| formula | system | theory | remark | result |
|---|---|---|---|---|
| interstitial H2 in a-InGaZnO with In:Ga:Zn = 2:2:1 | average over sites adjacent to voids | HSE06 + transition-state theory with r2SCAN prefactors | a learned potential made the glass; not checked against measurements | decimal logarithm of the lowest-barrier H2 hopping rate per second at 100 °C, charge 0 4.1; decimal logarithm of the lowest-barrier H2 hopping rate per second at 250 °C, charge 0 6.5; decimal logarithm of the lowest-barrier H2 hopping rate per second at 400 °C, charge 0 7.9 |
| interstitial H in amorphous In-Sn oxide (In:Sn = 9:1) | mean over sites | DD-PBE0 + transition-state theory with r2SCAN prefactors | a learned potential made the glass; not checked against measurements; in r2SCAN it would probably ionise first at some sites; a larger cell would probably lower r2SCAN's barrier at some sites | log10 of the hop rate (s⁻¹) for the lowest-barrier H jump between metal atoms, charge state -1, 100 °C 2.9; log10 of the hop rate (s⁻¹) for the lowest-barrier H jump between metal atoms, charge state -1, 250 °C 5.7; log10 of the hop rate (s⁻¹) for the lowest-barrier H jump between metal atoms, charge state -1, 400 °C 7.3 |